| compound | symmetry | case | functional | remark | total magnetic moment per atom [μ_B/atom] | lab value |
|---|---|---|---|---|---|---|
| V2PtS4Se2 | P3m1 | on the lattice of Sn2PtS4Se2 | rVV10 | - | 0.25 | - |
| CoPt2 | Immm | - | r2SCAN+SOC | - | 0.89 | - |
| HfMnIrRh | F-43m | - | LDA | - | 1.18 | - |
| L12 MnNi3 | - | +2% uniaxial strain along [110], other dimensions held | LDA | - | 1.24 | unstrained MnNi3 (Cu3Au type (L1_2), Pm-3m): saturation moment per atom = 1.02 μB |
| Rh2Fe3 | I4/mmm | - | r2SCAN+rVV10 | - | 2.30 | Fe0.6Rh0.4 (alloy): saturation moment per atom = 2.26 μB (0 K) |
| V4TiO8 | C2/m | - | HSE06 | not the ground state | 0.62 | - |
| GdMnCo4 | F-43m | - | OFR2 | not the ground state | 2.75 | - |
| Fe3AlGe2 | Cmmm | - | HISS | - | 1.25 | - |